Computed values

When a freestanding HfO2 membrane with (111) faces and 2 cation layers, derived from the monoclinic P21/c polymorph (O → 2 F substitution, 4 per 49 Å² on each side) is calculated with r2SCAN+rVV10 (remark: not checked against measurements; it may have no barrier to the lower form; only metastable), the avg. bond length of surface O (CN = 3) is 2.07 angstrom, the mean Bader charge of 3-coordinate oxygen at the surface is -1.28 e, the avg. bond length of surface O (CN = 4) is 2.21 angstrom and the mean Bader charge of 4-coordinate oxygen at the surface is -1.34 e.